| crystal | case | functional | remark | result |
|---|---|---|---|---|
| bare rutile SnO2(110) | ordered monolayer of the thiol C4H10S (R-SH → RS* + H*, R = butyl, H* on a surface anion), 4.66 molecules/nm², 2 per cell | BEEF-vdW on rev-vdW-DF2 geometries | this kind of calculation missed its lab check; sensitive to the slab's thickness; such changes were mostly too negative; the slab's gap closes, so charge may pass between its sides | ΔΦ (vacuum level shift, no band bending) -2.37 eV |
| the gas-phase dissociative electron attachment e⁻ + IrF(NH2) → Ir(NH2) + F⁻ | - | B2GP-PLYP-D3(BJ)//ωB97X-D3(BJ) | not checked against measurements; a ground state's spin is unsure; spin-contaminated | thermochemical threshold at 0 K 1.27 eV |
| non-crystalline HfO2 with 6.7 surface OH groups per square nanometer | reaction Ru(tmm)(CO)3 → Ru(tmm)(CO)2* + CO (Ru(tmm)(CO)3 = tricarbonyl(trimethylenemethane)ruthenium) at a full inhibitor layer of aniline (bound by aniline + OH* → C6H6N* + H2O; 4.2 per nm²), 1.19 nm² periodic slab, gas held at 10 Pa | transition-state theory on r2SCAN+rVV10 | not checked against measurements; a surface atom is drawn up, over an unknown barrier; from a constrained structure, not a true saddle; one patch of a glass that a learned potential made; with estimated vibrations | activation energy of the reaction from the adsorbed state, from the local Arrhenius slope at 250 °C 3.48 eV; log10 of the attempt frequency for reaction from the adsorbed state in s⁻¹ at 250 °C 13.2; lg(k/s⁻¹) for the reaction starting from the adsorbed state, 250 °C -20.4; log10 of the reactive sticking probability at 250 °C -34.3 |
| NiSi (MnP-type), (110) twin boundary, S on Ni site | X_Ni substitutional at the GB, distance to GB plane 1.6 Å, one X atom per 0.68 nm² | r2SCAN meta-GGA | not checked against measurements | E_seg relative to a substitutional site in bulk NiSi (negative if bound) -0.35 eV |